Calculated properties

When PbSn₃S₄ (#6) is calculated with r²SCAN+SOC, the hole-band spin splitting is 6 meV, the CB spin splitting is 14 meV and the coefficient α of the linear-in-k spin splitting in the conduction band is 0.29 eV Å. When MgTiIrGa (#216) is calculated with r²SCAN+SOC, the hole-band spin splitting is 0.00 meV, the valence-band linear Rashba/Dresselhaus spin-splitting coefficient is 0.06 eV Å and the CB spin splitting is 50 meV. When C13H10BrF3N2O2 (P-1) is calculated with r²SCAN+SOC, the hole-band spin splitting is 0.00 meV, the valence-band linear Rashba/Dresselhaus spin-splitting coefficient is 0.00 eV Å, the CB spin splitting is 0.00 meV and the coefficient α of the linear-in-k spin splitting in the conduction band is 0.00 eV Å. When GeRuS (#31) is calculated with r²SCAN+SOC, the hole-band spin splitting is 63 meV and the CB spin splitting is 51 meV.